- P_Si at the a-Ti0.50(Si,Ge)0.50/Si0.5Ge0.5 contact (sample 6, plane 1, site 3, nearest neighbours: 4 Ti, 2 Si): HSE06+SOC segregation energy relative to the bulk -1.66 eV, ΔΦ_Bn 0.003 eV
- sample 7 of the Si/amorphous Ti0.50Si0.50 junction with Si replaced by B at site 11 of the film (neighbour shell of 7 Ti and 2 Si): HSE06+SOC segregation energy relative to the bulk -0.6 eV, ΔΦ_Bn 0.000 eV
- substitutional P on Si site 4 of plane 3, with 4 Si nearest neighbors, in sample 14 of an amorphous Ti0.50Si0.50 contact to Si: r²SCAN (VASP, unrelaxed, k points: 4) segregation energy relative to the bulk -0.61 eV, ΔΦ_Bn -0.252 eV